First-principles data

Within r²SCAN, Ba2IrO3 (Immm) is found to have a free-carrier plasma frequency of 3.05 eV, an rms Fermi velocity ⟨v_F²⟩^(1/2) of 4.84 ×10⁵ m/s, a bulk resistivity × electron mean free path of 25.8 ×10⁻¹⁶ Ω m², a ħω_p,min of 0.18 eV, an ωp,max of 5.23 eV and an electrical resistivity times electron mean free path (ρ·λ) for transport along the best axis of 8.79 ×10⁻¹⁶ Ω m².

C17H13CuN3O6 (C2) was studied in r2SCAN+rVV10 shifted to the HSE06 gap, where its n(0) equals 1.77, its high-frequency dielectric constant ε∞ equals 3.12, its refractive index at 589 nm equals 1.80, its long-wavelength birefringence equals 0.250, its Δn(589 nm) equals 0.275 and its Abbe's number equals 28.

NaBaIF2 (P4mm) was studied in r2SCAN+rVV10, where its enthalpy of formation equals -3.07 eV per atom.

C12H14O2S (P21) was studied in HSE, where its theoretical band gap equals 3.54 eV.